DFT results

SrMg$_{2}$FeH$_{8}$ (space group P$\bar{3}$m1, no. 164)
functional: DFT-HSE06
calculated smallest direct gap: 3.949 eV

RuWN$_{2}$(11$\bar{2}$0) surface (space group P3m1, no. 156), 4.2 Å film
functional: DFT-PBE
work function Φ: 3.93 eV

TaSiC2, (11-20) film, about 10 Å thick (on the ordered crystal's own axes), with Zr for the outermost Ta
functional: DFT-PBEsol
avg. NN distance r$_{NN}$: 1.918 Å
thickness between the outermost atoms: 8.402 Å
distance from a substituent to the closest unsubstituted atom of the slab: 2.087 Å

FeTa2O6 (space group P42/mnm), (100) surface, 4.8 Å film
functional: DFT-PBEsol
max. atomic spin moment m$_{s}$: 3.470 Bohr magnetons

Ag, (001) slab, about 12 Å thick, with Au for the outermost Ag
functional: DFT (LDA)
avg. NN distance r$_{NN}$: 2.823 Å
thickness between the outermost atoms: 9.985 Å
distance from a substituent to the closest unsubstituted atom of the slab: 2.820 Å

TaNbN2 (space group P-6m2)
functional: DFT-PBEsol
a-axis lattice constant: 2.951 Å
cell length c: 5.534 Å
density: 12.01 g/cc
avg. NN distance r$_{NN}$: 2.192 Å
minimum interatomic distance: 2.190 Å

NiTi (space group P21/m), (010) surface, 9.9 Å film
functional: CHGNet 0.3.0 (machine-learned potential)
surface energy: 1.28 J m⁻²

rhombohedral Sb (space group R-3m), Ge substituting for Sb, 6.25% Ge
functional: DFT-PBE
remark: doubtful
density of states N(E) averaged over approximately E$_{F}$ ± 0.4 eV: 0.237 states/eV per atom

NaLiNb2O6 (space group R3)
functional: SevenNet-0 (machine-learned potential)
ΔE$_{f}$: -2.47 eV atom⁻¹

Mo$_{3}$TlTe$_{3}$(10$\bar{1}$0) surface (space group P6$_{3}$/m, no. 176), 8.4 Å film
functional: rSCAN
calculated band-gap energy: 0.00 eV

InSb, (110) slab, about 9 Å thick
functional: PBEsol+D3(BJ)
valence band maximum below the vacuum level: 4.48 eV

TiWAl6 (space group C2/m), In substituting for Al (next to 8 Al, 2 Ti and 2 W), 1 in 18
functional: DFT-PBEsol
substitution energy E$_{sub}$: 1.07 eV

SnGe (space group F$\bar{4}$3m, no. 216)
functional: MACE-MPA-0 (machine-learned potential)
V/N: 28.5 Å3/atom

Co4Cu (space group Immm), (001) surface, 6.1 Å film
functional: DFT (LDA)
avg. NN distance r$_{NN}$: 2.347 Å
distance between the top and bottom atomic planes of the slab: 4.694 Å
minimum interatomic distance: 2.347 Å

IrTe2 (space group C2/m), (010) surface, 6.0 Å film
functional: DFT-r2SCAN
density of states N(E) averaged over approximately E$_{F}$ ± 0.2 eV: 0.548 states/eV per atom

HfCoNiSi$_{2}$ (space group I$\bar{4}$m2, no. 119)
functional: DFT-PBE
total magnetic moment per atom: 0.15 Bohr magnetons per atom

ScInN$_{2}$ (space group P4/mmm, no. 123)
functional: DFT-HSE06
calculated smallest direct gap: 2.104 eV

MgHf2O5 (space group Cmcm)
functional: rSCAN
remark: doubtful: it includes the strain energy of another functional's geometry
ΔE$_{f}$: -3.69 eV atom⁻¹

Y$_{2}$ScInAl$_{8}$N$_{12}$ (space group Cm, no. 8)
functional: DFT-HSE06
calculated band-gap energy: 4.04 eV

GaI$_{3}$O$_{9}$ (space group P6$_{3}$, no. 173)
functional: DFT-r2SCAN
effective mass of electrons: 0.83 m_e

L12 MnPt$_{3}$(111) surface, 4.5 Å film
functional: DFT-PBE
avg. NN distance r$_{NN}$: 2.731 Å
distance between the top and bottom atomic planes of the slab: 2.277 Å
minimum interatomic distance: 2.724 Å

PdCu$_{3}$As$_{2}$(001) surface (space group P$\bar{4}$m2, no. 115), 5.9 Å film
functional: PW91
work function Φ: 4.71 eV

orthorhombic LaScO$_{3}$ (space group Pnma, no. 62), $\mathrm{Sr_{La}}$, 1 in 8
functional: DFT-PBE
remark: doubtful: it includes the strain energy of another functional's geometry
substitution energy E$_{sub}$: 3.42 eV

LaYO$_{3}$(001) surface (space group C2/m, no. 12), 11.4 Å film
functional: DFT-r2SCAN
valence band maximum below the vacuum level: 5.21 eV